Calculated properties

Task: estimate the a mean-field microkinetic model on optB88-vdW//rev-vdW-DF2 (worse than guessing on published processes) result for the Ru(acac)3–O₂–H₂ thermal ALD process for Ru on Ru(0001) (doses: 10 Pa for 2 s then 100 Pa for 10 s then 100 Pa for 10 s, with 5 s purges, acac: acetylacetonate) (remark: this model missed its lab check; the model has no sink for the precursor's carbon, so any that stays limits growth).
Answer: lower limit of the ALD temperature window (scanned from 50 to 400 °C) 175 °C

Task: estimate the a mean-field microkinetic model on r2SCAN+rVV10//rev-vdW-DF2 (worse than guessing on published processes) result for thermal ALD of rhodium on Rh(111) with Rh(N,N'-dimethylacetamidinate)(CO)₂ followed by H₂ (doses: 10 Pa for 2 s then 100 Pa for 10 s, with 5 s purges, Me-amd: N,N'-dimethylacetamidinate) (remark: this model missed its lab check; the model has no sink for the precursor's carbon, so any that stays limits growth; the slab's lower magnetic state isn't used).
Answer: lower limit of the ALD temperature window (scanned from 50 to 400 °C) 300 °C